1. TaSe2, 2D sheet: DFT (r2SCAN) workfunction 4.7 eV
2. SnSeTe, 2D sheet: PW91 (remark: doubtful) workfunction 5.2 eV
3. CoNiO4, 2D sheet, uniaxial strain ε_xx = +1%, x ∥ shortest lattice vector: WC workfunction 7.8 eV
4. Ge2CrWTe6, 2D sheet: DFT (PBE) (remark: doubtful) workfunction 4.7 eV
5. HfZrSn2Te8, sheet: DFT (LDA) workfunction 5.4 eV
6. W4Te3S5, sheet, +1.5% biaxial strain in its plane: SCAN (remark: doubtful) workfunction 5.3 eV
7. WZrTe4, 2D sheet: DFT (PBE) workfunction 5.0 eV
8. NbTeSe, 2D sheet: DFT (r2SCAN) workfunction 5.3 eV
9. Ta3Se2S4, 2D sheet: DFT (r2SCAN) workfunction 5.8 eV
10. NbWTe4, 2D sheet, uniaxial strain ε_xx = +3%, x ∥ shortest lattice vector: revPBE workfunction 4.8 eV
11. WHfTe4, 2D sheet: HSEsol workfunction 5.4 eV
12. HfTiS2Se2, 2D sheet, uniaxial strain ε_xx = +1.6%, x ∥ shortest lattice vector: PBEsol+SOC (remark: doubtful) workfunction 5.4 eV
13. ordered ReS1.5Se0.5, 2D sheet: DFT (PBEsol) (remark: doubtful) workfunction 4.3 eV
14. GeSb2S4, 2D sheet, at the lattice parameters of GeSb2Se4: rev-vdW-DF2 (remark: doubtful) workfunction 5.4 eV
15. MoReS4, 2D sheet: DFT (LDA) workfunction 4.7 eV
16. SnIn2Se2Te2, 2D sheet: hybrid DFT (HSE06) (remark: doubtful: this k-mesh is coarse for a metal) workfunction 5.3 eV
17. WReSe4, sheet, +1.2% biaxial strain in its plane: DFT (r2SCAN) workfunction 4.9 eV
18. TiMoSe4, sheet: hybrid DFT (HSE06) (remark: doubtful: this k-mesh is coarse for a metal) workfunction 5.9 eV
19. TiTe2, sheet: DFT (PBE) workfunction 4.8 eV
20. HfNbSe4, 2D sheet: DFT (PBE) workfunction 5.0 eV
21. CuSnO2, 2D sheet, ΔL/L_0 = +1.6% along the in-plane direction orthogonal to a shortest lattice vector, other dimensions clamped: optB86b-vdW (remark: doubtful) workfunction 5.5 eV
22. MoReS3Se, 2D sheet: DFT (LDA) (remark: doubtful) workfunction 4.6 eV
23. TiVP2S6, 2D sheet, under an in-plane biaxial strain of +1.6%: DFT (PBE) (remark: doubtful) workfunction 4.3 eV
24. HfSnS2Se2, 2D sheet: rev-vdW-DF2 (remark: doubtful) workfunction 6.4 eV